{"formula": "orthorhombic RuCo4Al5", "sg": "Cmmm", "xc": "MACE-MPA-0 (machine-learned potential)", "enthalpy of formation [eV atom⁻¹]": -0.62}
{"formula": "tetragonal Cr5Rh", "sg": "P4/mmm", "xc": "SevenNet-0 (machine-learned potential)", "average volume per atom [Å^3/atom]": 12.4}
{"formula": "orthorhombic Sc3Ga2Al3N8", "sg": "Cmm2", "xc": "PET-OMAD-S (machine-learned potential)", "bulk modulus B [GPa]": 169}
{"formula": "SrCoPdO6", "sg": "P312", "xc": "r2SCAN meta-GGA", "enthalpy of formation [eV atom⁻¹]": -1.20}
{"formula": "rhombohedral S", "sg": "R-3", "case": "+2.25% biaxial strain in the (0001) plane", "xc": "rev-vdW-DF2", "hole effective mass (harmonic mean over directions) [mₑ]": 2.216, "E_strain [meV per atom]": 1.811, "avg. in-plane stress (+ = tension) [GPa]": 0.762}
{"formula": "Ta3MoC4", "sg": "R-3m", "xc": "HSE03", "average volume per atom [Å^3/atom]": 10.8}
{"formula": "La2HfN2S2", "sg": "I4/mmm", "xc": "MACE-MPA-0 (machine-learned potential)", "bulk modulus B [GPa]": 99}
{"formula": "4H-GeC", "sg": "P63mc", "case": "-1.5% uniaxial strain along [0001]", "xc": "DFT (PBEsol)", "average volume per atom [Å^3/atom]": 11.7}
{"formula": "ZrTiSe2H2Br2", "sg": "R3m", "case": "-0.75% biaxial strain in the (0001) plane", "xc": "HSE06+D3", "calculated band gap E_g [eV]": 2.00}
{"formula": "orthorhombic MgPb2Hg2Te5", "sg": "Imm2", "xc": "TPSS", "remark": "doubtful: it includes the strain energy of another functional's geometry", "enthalpy of formation [eV atom⁻¹]": -0.27}
{"formula": "VWMoSe6", "sg": "P3m1", "xc": "r2SCAN+rVV10", "theoretical density [g cm⁻³]": 7.206, "mean NN distance [angstrom]": 2.515, "unit-cell parameter a [angstrom]": 3.314, "cell length c [angstrom]": 19.49, "mean distance d_avg of the 6 nearest atoms from the V site [angstrom]": 2.485}
{"formula": "monoclinic Ni2CuAl", "sg": "P2/m", "xc": "r2SCAN meta-GGA", "unit-cell parameter a [angstrom]": 4.168, "b-axis lattice constant [angstrom]": 2.666, "cell length c [angstrom]": 4.294, "theoretical density [g cm⁻³]": 7.576, "mean NN distance [angstrom]": 2.474, "conventional unit-cell parameter β [degrees]": 107.2}